a-Hf16.67Si16.67O66.67, interstitial carbon, mean over sites
functional: DFT-HSE06
remark: this method failed its lab check; a learned potential made the glass
transition level above valence band (+2/-1): 3.48 eV
transition level below conduction band (+2/-1): 2.46 eV
transition level above valence band (0/-3): 4.28 eV
transition level below conduction band (0/-3): 1.66 eV

amorphous GeO2, Cu on Ge's site, mean over sites
functional: DFT-r2SCAN
remark: the same calculation in HSE06 failed its lab check; a learned potential made the glass
transition level above valence band (0/-1): 1.30 eV
transition level above valence band (-1/-2): 3.08 eV
transition level above valence band (0/-2): 2.19 eV

a-Hf33.33O66.67, interstitial carbon, mean over sites
functional: DFT-HSE06
remark: this method failed its lab check; a learned potential made the glass
transition level above valence band (+4/+3): 3.77 eV
transition level below conduction band (+4/+3): 1.85 eV
transition level above valence band (+3/+2): 2.02 eV
transition level below conduction band (+3/+2): 3.60 eV
transition level above valence band (+2/+1): 3.80 eV
transition level below conduction band (+2/+1): 1.82 eV

a-InGaZnO4, antimony substitutional on indium, mean over sites
functional: DFT-HSE06
remark: this method failed its lab check; a learned potential made the glass; only 1 of 6 sites gave a value
transition level above valence band (0/-1): 3.55 eV
transition level below conduction band (0/-1): -0.77 eV

a-Al40O60, fluorine incorporated on the oxygen site, mean over sites
functional: DFT-r2SCAN
remark: the same calculation in HSE06 failed its lab check; a learned potential made the glass
transition level above valence band (+1/0): 4.49 eV
transition level above valence band (0/-1): 3.58 eV
transition level above valence band (+1/-1): 4.03 eV

a-Al25Si12.5O62.5, cobalt incorporated on the aluminum site, mean over sites
functional: DFT-HSE06
remark: this method failed its lab check; a learned potential made the glass; HSE06 spreads holes too much in silica
transition level above valence band (+1/0): 0.51 eV
transition level below conduction band (+1/0): 5.22 eV
transition level above valence band (0/-1): 2.64 eV
transition level below conduction band (0/-1): 3.10 eV

a-Ti33.33O66.67, chromium incorporated on the titanium site, mean over sites
functional: DFT-HSE06
remark: this method failed its lab check; a learned potential made the glass
transition level above valence band (+2/0): 1.52 eV
transition level below conduction band (+2/0): 2.72 eV
transition level above valence band (+1/-1): 1.85 eV
transition level below conduction band (+1/-1): 2.39 eV
transition level above valence band (+2/-1): 1.68 eV
transition level below conduction band (+2/-1): 2.56 eV

a-La40O60, carbon incorporated on the oxygen site, mean over sites
functional: DFT-HSE06
remark: this method failed its lab check; a learned potential made the glass; often metastable
transition level above valence band (0/-1): 3.56 eV
transition level below conduction band (0/-1): 1.21 eV

a-Si42.86N57.14, interstitial sodium, mean over sites
functional: DFT-HSE06
remark: this method failed its lab check in oxides; a learned potential made the glass; the carrier often lies away from the defect
transition level above valence band (+1/0): 2.84 eV
transition level below conduction band (+1/0): 1.37 eV

a-Hf18.18Si18.18O45.45N18.18, antisite silicon on the oxygen site, mean over sites
functional: DFT-r2SCAN
remark: the same calculation in HSE06 failed its lab check in oxides; a learned potential made the glass
transition level above valence band (0/-2): 2.83 eV
transition level above valence band (+2/-1): 2.26 eV

a-Al50N50, interstitial carbon, mean over sites
functional: DFT-HSE06
remark: this method failed its lab check in oxides; a learned potential made the glass; often metastable
transition level above valence band (+3/+2): -0.09 eV
transition level below conduction band (+3/+2): 3.61 eV
transition level above valence band (-2/-3): 3.59 eV
transition level below conduction band (-2/-3): -0.08 eV

amorphous SiO2, S on O's site, mean over sites
functional: DFT-HSE06
remark: this method failed its lab check; a learned potential made the glass; HSE06 spreads holes too much in silica; often metastable
transition level above valence band (0/-1): 7.43 eV
transition level below conduction band (0/-1): 0.06 eV